DFT results

compound  space group  case  method  remark  theoretical max. energy gap near EF [eV]  theoretical energy of the lowest unoccupied state relative to the highest occupied state [eV]  M_tot per cell [μ_B]  largest local spin magnetic moment μ_spin [μ_B]
triclinic BGe5N8  P1  close pair  HISS  doubtful: the moment doesn't fit the electron count, so bands are partly filled on this k-mesh  2.451  0.000  1  0.662